Simulation summary

Formula; Space group; Case; Theory; Remark; Specific surface energy [J m-2]
cubic MnV; Pm-3m, #221; (110) face, 6.1 Å thick; GGA-PBEsol; doubtful: it includes the strain energy of another functional's geometry; 3.48